First-principles data

Task: estimate the r²SCAN result for the recoil ejection of SiCl from the surface of β-Si3N4(0001) with 6.0 NH2 and 6.0 NH per nm², then modified (NH2 replaced by Cl: 0.7 per nm²) (COM kick to SiCl along the outward normal, 3 Si-N bonds to slab, group's Si at depth 2.30 Å from topmost atom, A$_{cell}$ = 1.50 nm², T = 0 K).
Answer: mean silicon-nitrogen bond length to the surface before the kick 1.71 Å, d(Si-Cl) within the group, prior to the kick 2.10 Å, pre-recoil total Bader charge of the fragment 2.24 e, net atomic charge from Bader analysis of the Si atom about to be kicked 3.03 e and average Bader charge on the bonded N neighbours prior to recoil -2.20 e